At the HSE06 level, As on Al's site in wurtzite AlN (space group P63mc) (neutral) shows an on-site force constant of As (softest direction) of 17.9 eV/Å², an on-site force constant of As (intermediate direction) of 17.9 eV/Å² and an on-site force constant of As (stiffest direction) of 22.1 eV/Å².

According to PBEsol, As on O's site in MgO (space group Fm-3m) (neutral, 1 unpaired electron) (remark: sensitive to a small gap between the defect's levels) has an on-site force constant of As (softest direction) of 17.6 eV/Å², an on-site force constant of As (intermediate direction) of 21.5 eV/Å² and an on-site force constant of As (stiffest direction) of 21.5 eV/Å².

At the r2SCAN level, zinc-blende InAs (space group F-43m) (remark: the host's gap nearly or wholly closes in this functional) shows an on-site force constant of As (in any direction) of 9.4 eV/Å².

At the HSE06 level, the As(C) defect in carbon (space group Fd-3m) (charge state +1) (remark: from a small supercell, whose images affect the defect strongly) shows an on-site force constant of As (in any direction) of 58.6 eV/Å².

According to r2SCAN, As on N's site in BN (space group F-43m) (charge +2) (remark: rough, as its electronic state depends on the k-points; the force constants are rough) has an on-site force constant of As (softest direction) of 21.6 eV/Å², an on-site force constant of As (intermediate direction) of 44.5 eV/Å² and an on-site force constant of As (stiffest direction) of 44.5 eV/Å².

At the HSE06 level, As on O's site in alpha-Ga2O3 (space group R-3c) (charge -1) shows an on-site force constant of As (softest direction) of 14.2 eV/Å², an on-site force constant of As (intermediate direction) of 27.2 eV/Å² and an on-site force constant of As (stiffest direction) of 34.2 eV/Å².

According to PBEsol, the As(In) defect in bixbyite indium sesquioxide (In site with S₆ symmetry, charge state +2) has an on-site force constant of As (softest direction) of 21.7 eV/Å², an on-site force constant of As (intermediate direction) of 26.6 eV/Å² and an on-site force constant of As (stiffest direction) of 26.6 eV/Å².

According to PBEsol, the As(C) defect in zinc-blende carborundum (charge state +1) has an on-site force constant of As (in any direction) of 24.9 eV/Å².

At the HSE06 level, the As(P) defect in indium(III) phosphide (charge state q = 0) shows an on-site force constant of As (in any direction) of 10.7 eV/Å².

At the HSE06 level, As on Si's site in diamond cubic Si (space group Fd-3m) (charge +1) shows an on-site force constant of As (in any direction) of 13.0 eV/Å².

At the HSE06 level, aluminium arsenide shows an on-site force constant of As (in any direction) of 11.3 eV/Å².

At the r2SCAN level, the As(Al) defect in alpha-aluminium oxide (space group R-3c) (charge state q = 0) shows an on-site force constant of As (softest direction) of 16.4 eV/Å², an on-site force constant of As (intermediate direction) of 18.7 eV/Å² and an on-site force constant of As (stiffest direction) of 18.7 eV/Å².